First-principles data

compound  space group  system  theory  remark  result
(10-10) Ru surface  -  film 4.7 angstroms in thickness  PBE+rVV10L  -  N(E) within ~0.2 eV of EF 1.452 states/eV per atom
Ta  -  film, in (111) orientation,, thickness ≈ 10 Å, Au substituted for the outermost Ta  PBE  -  N(E) within ~0.2 eV of EF 1.173 states/eV per atom
YbSi  -  film, in (001) orientation,, thickness ≈ 8 Å, Sb substituted for the outermost Si  PBEsol  doubtful  N(E) within ~0.2 eV of EF 0.280 states/eV per atom
Cu6Ni  -  film, in (001) orientation,, around 8 Å thick, {311} surface in the parent cubic setting, substitutional Au on the outermost Cu sites  LDA  -  N(E) within ~0.2 eV of EF 0.387 states/eV per atom
(001) rocksalt LaTe surface  -  film 19.5 angstroms in thickness  RPBE  -  N(E) within ~0.2 eV of EF 0.652 states/eV per atom
ZnNiSe2  R-3m  -  LDA  -  N(E) within ~0.2 eV of EF 0.635 states/eV per atom; average electron speed at the Fermi level 4.972 10⁵ m/s
(11-20) NbTaCN surface  P3m1  film 7.5 angstroms in thickness  r²SCAN  -  N(E) within ~0.2 eV of EF 0.523 states/eV per atom
LiRhAl2  Fm-3m  (110) surface, 8.5 Å film  PBE  -  N(E) within ~0.2 eV of EF 0.440 states/eV per atom